Computed values

LDA gives polar orthorhombic (Pca21) Hf0.5Zr0.5O2 with Cd on 6.25% of the cation sites and compensating vacancies on 3.12% of the O sites (stress-free, one quasi-random Hf15Zr15Cd2O62 cell, uniform polarization reversal with the polar and spacer layers swapping roles) (remark: the same calculation in r2SCAN+rVV10 missed its lab check; real films switch at far lower fields) an intrinsic coercive field from the maximum slope of the switching path, forward of 9.4 MV/cm and an intrinsic coercive field from the maximum slope of the switching path, backward of 5.3 MV/cm.
ωB97X-D3(BJ) gives the gas-phase silylation NbBr5 + Si2H6 → Nb(SiH3)Br4 + SiH3Br an entropy of reaction at 298 K and 1 bar of 9.1 J/(mol K) and a ΔZPE of reaction of 3.5 kJ mol⁻¹.
r2SCAN + Landauer transport predicts that the fcc Cu(111) / Mo-terminated W5Si3-type Mo5Si3(110) junction (bottom → top, 12:2 surface cells, ε$_{max}$ = 1.9%, close-packed rows ∥) (remark: this method missed its lab check on sharp joins of pure metals; an idealized interface; may not be converged) has an ASR (area-specific resistance) of 2.23 fΩ m², a mean electron reflection probability for incidence from the lower Cu of 76.1 %, an averaged electron reflection probability from the overlying Mo$_5$Si$_3$ side of 43.1 % and a Landauer conductance per unit area of 0.2667 ×10¹⁵ S/m².
harmonic transition-state theory on rev-vdW-DF2 predicts that the reaction AlH3(N(CH3)3)* → AlH2(N(CH3)3)* + H* on Al/Sc-terminated Al3Sc(111) precovered with 6.9 Cl per nm² (1.16 nm² cell) (remark: this method missed its lab check on clean surfaces' barriers; an adsorbed state may be short-lived; it may split as it lands; may be too fast, as any rise to the separated fragments isn't counted) has a log10 k$_{fwd}$ (s⁻¹) at 200 °C of 10.7, a log10 k$_{fwd}$ (s⁻¹) at 300 °C of 11.1 and a log10 k$_{fwd}$ (s⁻¹) at 400 °C of 11.5.
optB88-vdW//rev-vdW-DF2 predicts that the reaction Rh(acac)(cod)* → Rh(CH3C(O)CHC(CH2)O)(cod)* + H* on Rh(111) precovered with 5.7 NH per nm² (1.57 nm² cell, acac: acetylacetonate, cod: 1,5-cyclooctadiene) (remark: the same calculation in rev-vdW-DF2 missed its lab check on clean surfaces' barriers; any barrier to entering the layer is left out) has an apparent activation barrier, referenced to the gas-phase reactant of 0.04 eV.
LDA predicts that P42/nmc tetragonal Hf$_{0.5}$Zr$_{0.5}$O$_2$ containing 6.25% cerium on the metal sites (ε$_{xx}$ = ε$_{yy}$ = -1% referred to the polar phase's (001) plane, this phase's own lowest-energy orientation, one SQS realization, Hf$_{15}$Zr$_{15}$Ce$_2$O$_{64}$) (remark: not checked against measurements) has an average high-frequency dielectric constant ε$_∞$ of 5.57.
HSE06 on r2SCAN geometries gives an O atom (bonded to 4 Ga at 1.94 to 2.06 Å) in amorphous Ga2O3 (defect-free, quenched sample 2) (remark: such values missed their lab check; a learned potential made the glass) a ¹⁷O QCC (C_Q) of -2.02 MHz.
PBEsol on r2SCAN+rVV10 geometries predicts that a shorted capacitor of polar (Pca21) Hf0.5Zr0.5O2 (111) between Rh(111) electrodes (8 cation planes thick, ordered alloy, fcc Rh strained to fit the film, abrupt single-domain model, polarization counted from cubic fluorite) (remark: the same calculation in r2SCAN+rVV10 missed its lab check; includes any change in the interface's bonding) has a ferroelectric modulation of the electron barrier height (polarisation away from minus towards the electrode) of -0.10 eV.
PBEsol on HSE06 geometries gives the F$_{i}$–Mg$_{Si}$ complex in alpha-quartz SiO$_2$ (charge -2, spin 1/2, about C1 symmetry, nucleus: Si with 4 O at 1.64 to 1.69 Å and 1 F at 1.77 Å, 1.67 Å from the atom with the most spin) an integrated spin magnetization in the atom's Voronoi volume of -0.014 electrons.
DD-RSH-CAM predicts that the point defect La$_{Zn}$ in ZnInGaO$_4$ in R3m has a La–O nearest-neighbour bond length for charge +1 of 2.21 Å and a La displacement from the ideal lattice site, charge state +1 of 0.11 Å.
PBEsol + transition-state theory with r2SCAN vibrations predicts that Ni_Si-V_Si pair in Ni$_2$Si in Pnma (remark: the same calculation in r2SCAN missed its lab check on diffusion in compounds; a lower path may exist) has a lg D of the migrating defect in the [100] direction (a axis), D in cm² s⁻¹, 300 °C of -20.7.
scalar-relativistic CCSD(T) predicts that a neutral Na atom interacting with a neutral Cl atom in vacuum (lowest state found, referenced to the free atoms) (remark: not checked against measurements) has an interatomic potential at 0.4 Å of 907.5 eV, an interatomic potential at 0.45 Å of 695.2 eV, an interatomic potential at 0.5 Å of 522.8 eV, an interatomic potential at 0.6 Å of 291.8 eV, an interatomic potential at 0.7 Å of 170.4 eV and an interatomic potential at 0.8 Å of 105.1 eV.